Calculations on VO2F (Cc) with DFT-r2SCAN yield a [101]-direction electron mass of 1.2 m_0 and a me* along b of 5.6 m_0.

Calculations on In2LaKBr6 (R3) with r2SCAN+rVV10 yield an effective mass of electrons in the (001) plane of 45 m_0.

With r2SCAN+rVV10, we obtain for YO2H2I (P2_1/m) an effective electron mass at 17° to the ab-plane normal of 0.75 m_0, a me* along b of 2.4 m_0 and a me* at 17° from a of 3.2 m_0.

Calculations on Bi4O5Br2 (P2_1) with DFT-r2SCAN yield a me* along b of 0.35 m_0, a me* (2° from [101]) of 0.46 m_0 and a me* (15° from [10−1]) of 2.4 m_0.

With r2SCAN+rVV10, we obtain for RbCs3Cl4 (Cmmm) an electron effective mass along the c axis of 0.42 m_0, a me* along b of 0.43 m_0 and an electron effective mass along the a axis of 0.43 m_0.

Calculations on Ca2SiS4 (P2_1) with DFT-r2SCAN yield an electron effective mass at 5° from the c axis of 0.42 m_0, a me* (5° from a*) of 1.0 m_0 and a me* along b of 1.4 m_0.

Calculations on PaEr3Tl3S8 (R-3m) with r2SCAN+rVV10 yield an effective mass of electrons in the (001) plane of 2.0 m_0 and an electron effective mass along the c axis of 1.8 m_0.

With DFT-r2SCAN, we obtain for NiMn3Cr8S16 (R3m) an effective mass of electrons in the (001) plane of 5.1 m_0 and an electron effective mass along the c axis of 6.4 m_0.

With r2SCAN+rVV10, we obtain for AlAuLa2Te5 (Cmc2_1) an electron effective mass along the a axis of 0.33 m_0, a me* along b of 0.50 m_0 and an electron effective mass along the c axis of 0.55 m_0.

With DFT-r2SCAN, we obtain for PtNa2TeO6 (P-31c) an effective mass of electrons in the (001) plane of 1.9 m_0 and an electron effective mass along the c axis of 2.3 m_0.

With r2SCAN+rVV10, we obtain for C24H16Cd2N14O6 (P-1) an electron effective mass at 5° from the c axis of 6.5 m_0 and a me* at 7° from a of 16 m_0.

Calculations on PuYTl2S4 (P2/m) with r2SCAN+rVV10 yield a me* along b of 4.5 m_0 and an electron effective mass along the a axis of 6.9 m_0.

Calculations on C13H13ClN4O (P-1) with r2SCAN+rVV10 yield a me* at 6° from a of 3.0 m_0, an electron effective mass at 20° from the normal to the ac plane of 7.9 m_0 and an electron effective mass at 20° from the c axis of 33 m_0.

Calculations on TlS3Cl (P-1) with r2SCAN+rVV10 yield a me* (26° from [11−1]) of 0.90 m_0, a me* (5° from [011]) of 1.1 m_0 and a me* (25° from [101]) of 2.4 m_0.

Calculations on C13H11BrO5 (P-1) with r2SCAN+rVV10 yield an electron effective mass at 6° from the normal to the ac plane of 1.2 m_0, a me* (6° from [101]) of 5.6 m_0 and a me* at 23° from a of 23 m_0.

Calculations on CsInO2 (Pna21) with DFT-r2SCAN yield a me* along b of 0.37 m_0, an electron effective mass along the c axis of 0.38 m_0 and an electron effective mass along the a axis of 0.38 m_0.